Calculated properties

| compound | space group | system | functional | remark | result |
|---|---|---|---|---|---|
| supported W_5 cluster on bare hex-La2O3(0001) | - | unreacted with the surface | DFT (PBEsol) | the same calculation in r2SCAN+rVV10 missed its lab check; the flat form isn't level | total energy difference, heaped or upright configuration minus flat-lying configuration -0.47 eV |
| 2H-MoS2 | No. 194 | nitrogen-niobium pair (N(S)–Nb(Mo)), 2H polytype, at the measured lattice, charge 0 | r2SCAN meta-GGA | such values missed their lab check, which had only other elements | initial-state S 2p core-level binding-energy shift relative to the perfect crystal, averaged over 2 atoms 4.0 Å from the defect center -0.12 eV; initial-state ΔBE(Mo 3d) vs. defect-free crystal (single atom at r = 4.1 Å from defect center) -0.09 eV |
| tetragonal (P42/nmc) HfO2:N,F with anion-site concentrations of 3.12% N and 3.12% F | - | stress-free, Hf32O60N2F2 cell | DFT (PBEsol) | not checked against measurements; the tetragonal cell is distorted, and is tetragonal only on average | computed bandgap energy (counting any defect levels) 4.00 eV |
| amorphous multicomponent oxide with In, Ga and Zn cations in a mole ratio of 10:1:1 | - | O atom (neighbours In at 2.11 Å (which has 5 O), In at 2.15 Å (6 O), In at 2.23 Å (4 O), In at 2.38 Å (6 O); 1.89 Å from the defect) at an O vacancy (charge 0; the missing O was bonded to 3 In; nearest metals In at 2.1 Å, In at 2.2 Å, In at 2.8 Å, In at 3.6 Å and In at 3.6 Å) | r2SCAN meta-GGA | not checked against measurements; a learned potential made the glass; it may ionize in a larger cell; includes a lasting rearrangement of the glass; with the core hole its sign may differ | initial-state contribution to the O 1s binding energy shift from the average over O atoms in the defect-free film 0.30 eV; O 1s BE shift (initial state only, same atom, defective minus pristine) 0.79 eV |
| a shorted capacitor of wurtzite Al0.67Sc0.33N (0001) between W(110) electrodes | - | 10 cation planes thick, ordered alloy with zigzag chains of the rarer cation, bcc W strained to fit the film, abrupt single-domain model, planes counted from the interface that the polarization points away from | r2SCAN+rVV10 | not checked against measurements | cation–anion polar displacement along the film normal in cation plane 1 0.54 Å; cation–anion polar displacement along the film normal in cation plane 2 0.52 Å; cation–anion polar displacement along the film normal in cation plane 3 0.52 Å; cation–anion polar displacement along the film normal in cation plane 4 0.52 Å; cation–anion polar displacement along the film normal in cation plane 5 0.52 Å; cation–anion polar displacement along the film normal in cation plane 6 0.52 Å |
| polar o-phase (Pca21) ZrO2 (010) film with 2 layers of metal ions and vacuum on both sides | - | polar axis c, with 2 H2O taken up on each face per 27 Å² cell | r2SCAN+rVV10 | this method missed its lab check; the bare film is only metastable | mean H2O uptake energy per molecule, relative to the adsorbate-free film (negative if downhill) -1.716 eV |
| Si(001)-2×1 with adsorbed H on all spectator sites | - | band of the rock of GeH3 bonded to Si (mixed with the motion of the slab's own bonds; 2 modes per cell) at the reacting site after the step Ge2H6(g) → GeH3* + GeH3* (at the two atoms of one dimer (bare Si and bare Sn)), 2.4 nm² cell | rev-vdW-DF2 | the product may have lower forms | intensity-weighted band center in the harmonic approximation 455 1/cm |
| O at an interstitial site in amorphous In-Zn oxide (In:Zn = 1:3 at. ratio) | - | at a site where it rests at charge 0 as a peroxide ion, with O bonded to Zn at 1.98 Å, Zn at 2.04 Å, Zn at 2.42 Å, and O bonded to Zn at 1.98 Å, Zn at 2.04 Å, Fermi level at the conduction band minimum, against ½O2 | DD-PBE0 | a learned potential made the glass; not checked against measurements, and a related check on crystals missed; a single hole may be bound too weakly; one site in one model; includes a lasting rearrangement of the glass | E^f (q = -1) 0.33 eV |
| single Rh adatom at a triangular-microfacet step edge (B step) on the (111) face of Ag | - | - | transition-state theory on r2SCAN+rVV10 | this method missed its lab check on barriers; the adatom is metastable, as it's lower once it enters or rearranges the surface | Γ_hop per path for step descent at 25 °C 22 s⁻¹; Γ_hop per path for step descent at 100 °C 3600 s⁻¹; Γ_hop per path for step descent at 250 °C 1.2e+06 s⁻¹; Γ_hop per path for step descent at 400 °C 2.9e+07 s⁻¹ |
| OH-terminated amorphous SiO2 (4.1 OH nm⁻²) | - | etch step (*O)SiF3 + SF4(g) → *OSF3 + SiF4(g) (SF4 breaking the last Si-O back bond; once the site has reacted with 2 HF), at the Si that starts bonded to F at 1.56, F at 1.57, F at 1.57 and O at 1.60 Å, whose 1.60 Å bond breaks, 1.45 nm² cell | rev-vdW-DF2//r2SCAN+rVV10 | r2SCAN+rVV10 missed its lab check on barriers; one patch of a glass that a learned potential made; one site of one small amorphous model; the surface is metastable, as it has a lower form | Ea,rev (from adsorbed products) 0.23 eV |
| I elimination from adsorbed cyclo[CH(SiI3)CHCHCHCH] to cyclo[CH(SiI2)CHCHCHCH]* and I* on the NiSi(010) surface terminated by both Ni and Si (axes b < a < c) | - | - | harmonic transition-state theory on RPBE//rev-vdW-DF2 | a bond is so stretched that an adsorbate may be little more than its pieces | log10 of the site-normalized backward rate constant in s⁻¹ at unit coverages, 300 °C -2.3 |
| monoclinic Ga2O3 | - | aluminum-lithium pair (Al(Ga)–Li(Ga)), charge 0, spin 1, on the Ga site with 4 O at a mean 1.84 Å and the Ga site with 6 O at a mean 2.00 Å, about C1 symmetry, nucleus: O with 2 Ga at 1.89 to 2.01 Å and 1 Li at 1.96 Å, with the most spin | PBEsol on HSE06 geometries | - | ¹⁷O isotropic hyperfine coupling constant -15.5 MHz; ¹⁷O anisotropic HFCC A_aniso (A∥ = A_iso + 2A_aniso) -46.3 MHz; quadrupolar coupling constant χ of oxygen-17 -7.40 MHz; local spin population from Voronoi analysis 0.611 electrons |
| α-TeO2 | - | platinum atom occupying a tellurium lattice site (Pt(Te)) | DD-RSH-CAM | spin-orbit coupling matters here, and is left out; less sure for a partly filled d or f shell; the host's gap may be too wide | (0/-1) level relative to the valence band maximum 1.29 eV; (0/-1) level's depth below the conduction band minimum 3.68 eV; (-1/-2) level relative to the valence band maximum 1.97 eV; (-1/-2) level's depth below the conduction band minimum 3.00 eV |
| amorphous In-Zn oxide (In:Zn = 1:5) | - | Zn atom (bonded to 3 O; 3.90 Å from the defect) at interstitial H (charge +1; as a hydroxyl; nearest metals Zn at 2.2 Å, Zn at 2.4 Å, Zn at 2.4 Å, Zn at 2.7 Å and In at 2.7 Å) | HSE06 on r2SCAN geometries | such values missed their lab check; a learned potential made the glass; includes a lasting rearrangement of the glass | ⁶⁷Zn quadrupolar coupling constant C_Q 52.1 MHz |
| RhSi | No. 62 | vacancy-assisted beryllium migration, on Si's site, paired with a vacancy of Si, axes b < a < c | PBEsol on r2SCAN geometries | not checked against measurements | binding energy of the solute–vacancy pair (positive values mean binding) 0.02 eV |
| amorphous InGaZnO4 | - | In atom (bonded to 6 O; 3.92 Å from the defect) at an O vacancy (charge +2; the missing O was bonded to 2 Ga and 1 Zn; nearest metals Zn at 2.1 Å, Ga at 2.4 Å, Zn at 2.9 Å, Ga at 2.9 Å and In at 3.1 Å) | HSE06 on r2SCAN geometries | such values missed their lab check, which had only other elements; a learned potential made the glass | ¹¹⁵In NMR quadrupolar coupling parameter C_Q 177 MHz |
| the reaction H2* → 2 H* on Ru(10-15) precovered with 2.4 Me-amd per nm² | - | 1.69 nm² cell, Me-amd: N,N'-dimethylacetamidinate | optB88-vdW//rev-vdW-DF2 | the same calculation in rev-vdW-DF2 missed its lab check on clean surfaces' barriers; the clean surface's cell may differ in width | change in apparent activation energy relative to the clean surface, both measured from the gas phase 0.48 eV |
| clean Ge(001)-2×1 | - | reaction PH2C(CH3)3(g) → PHC(CH3)3* + H* (dissociative adsorption) at neighbouring atoms of two dimers in one row (bare Ge and bare Ge), 2.56 nm² cell | RPBE//r2SCAN+rVV10 | r2SCAN+rVV10 missed its lab check on barriers | Ea (relative to the adsorbed state) 0.87 eV; apparent activation energy (TS relative to the separated reactants) 0.48 eV; barrier for the reverse reaction 0.69 eV |
| the aqueous cleavage of the Mo-O bond of MoO2(OH)-OMoO2OH (a cluster model of MoO3) by HCl | - | 3 further explicit waters, etchant at 1 mol/L, its parts already together, a path on which the metal first binds the new group | PBE0-D3(BJ)/SMD//B3LYP-D4 | this method missed its lab check; the metal has fewer neighbors than in many solids, so may react far more easily than its film; the metal may hold too few waters; ωB97M-V's barriers on metals are below measured ones; forms with a further bridge, which can be much lower, were left out | Gibbs free energy of activation ΔG‡ at 25 °C for the greatest climb from the reactants or any previously reached minimum 44.4 kJ mol⁻¹; base-10 logarithm of the per-bond Eyring rate in s⁻¹ at 25 °C and a pre-associated etchant concentration of 1 mol L⁻¹ 5.0 |
| the aqueous cleavage of the Zr-O bond of Zr(OSiH3)2(OH)-OSiH3 (a cluster model of a silicate of Zr) by HF2⁻ | - | 3 further explicit waters, etchant at 1 mol/L, a path on which the metal first binds the new group | PBE0-D3(BJ)/SMD//B3LYP-D4 | this method missed its lab check; the change with temperature is unreliable; another path, with a much lower barrier, may be taken instead; the metal has fewer neighbors than in many solids, so may react far more easily than its film; the metal may hold too few waters; ωB97M-V's barriers on metals are below measured ones; forms with a further bridge, which can be much lower, were left out | log10 of the pseudo-first-order Eyring rate constant per bond in s⁻¹ at 80 °C and 1 mol/L etchant 4.4 |
| C | No. 227 | C-site S impurity at the 30-degree Shockley partial dislocation, Burgers vector 1/6⟨112⟩, line along ⟨110⟩, glide plane (111), core structure: glide set, with its core atoms paired along the line, one defect per 10.1 Å of line | HSE06 on r2SCAN geometries | the same calculation in r2SCAN missed its lab check in Si | segregation energy from the bulk (charge state +1) to the dislocation core (charge state 0), Fermi level at mid-gap, sign chosen so that positive means attraction 3.79 eV; defect–dislocation interaction energy at defect charge q = +2, with attraction counted as positive 1.22 eV; defect–dislocation interaction energy at defect charge q = +1, with attraction counted as positive 2.97 eV; defect–dislocation interaction energy at defect charge q = 0, with attraction counted as positive 4.80 eV; defect–dislocation interaction energy at defect charge q = -1, with attraction counted as positive 5.43 eV |
| B on Si's site near the interface of Si3N4 on Si(001) | - | 9.3 Å into the Si from interface 1 | HISS | one site in one model; shallow levels aren't counted | most stable charge state over the full Si bandgap -1 e |
| sapphire (Al2O3) | - | manganese atom occupying an aluminum lattice site (Mn(Al)), charge +1, spin 3/2, about C3 symmetry, nucleus: Al with 6 O at 1.84 to 1.99 Å, 2.82 Å from the atom with the most spin, mean of 3 alike | r2SCAN on HSE06 geometries | the isotropic part lacks core polarization | ²⁷Al isotropic hyperfine coupling constant 4.51 MHz; b(²⁷Al) = (A∥ − A_iso)/2 1.03 MHz |
| the reaction SiClCH3* → CH3* + SiCl* on Si-terminated Mo5Si3(110) | - | - | harmonic transition-state theory on rev-vdW-DF2 | this method missed its lab check on barriers | log10 k_fwd (s⁻¹) at 200 °C -3.5; log10 k_fwd (s⁻¹) at 300 °C -0.7; log10 k_fwd (s⁻¹) at 400 °C 1.3; log10 of the site-normalized backward rate constant in s⁻¹ at unit coverages, 300 °C 2.3 |